Calculated properties

crystal & symmetry & system & theory & remark & result & measured \\
\hline
Al6 La2 Zn3 & P31m & Lu-for-La substitution (Lu_La), 1-in-6 replacement & r2SCAN+SOC & doubtful: it includes the strain energy of another functional's geometry & ΔE_sub 0.79 eV & - \\
Ca1 Li1 Pt1 Sr1 & Cm & - & r²SCAN & - & atomic volume 30.2 Å³/atom & - \\
Al3 Ge2 Sc2 & C2/m & (100) face, 9.6 Å thin film & HSE06 & - & E_vac − EF 3.96 eV & - \\
Pt1 V4 & R-3m & (10-11) face, 7.0 Å thin film & PET-MAD-S 1.6 (machine-learned potential) & - & surface energy γ 3.01 J/m² & - \\
Cr1 Se4 Sn1 Zn1 & Imma & - & HSE06 & doubtful: the cells may be in different spin or electronic states, so their differences needn't come from the stated change & spin polarization ratio near the Fermi energy 21.11 %; largest local magnetic moment (spin contribution) 3.422 Bohr magnetons & - \\
Mo1 N6 Sc5 & C2/m & (010) face, 9.3 Å thin film & PBEsol & - & density of states N(E) averaged over approximately EF ± 0.2 eV 0.500 states/eV per atom & - \\
Cu1 Ni2 & C2/c & (010) face, 8.6 Å thin film & r²SCAN & - & density of states N(E) averaged over approximately EF ± 0.2 eV 1.143 states/eV per atom; spin polarization ratio near the Fermi energy -71.03 %; largest local magnetic moment (spin contribution) 0.828 Bohr magnetons & - \\
Cu3V2O8 & P21/c & Se substituting for O (site 2 of 4), 1 in 16 & HSE06 & not the ground state; doubtful & calculated largest Eg near the Fermi energy 1.871 eV & undoped Cu3V2O8 (phase not stated): band gap 2.28 eV (hydrothermal synthesis with PVP) \\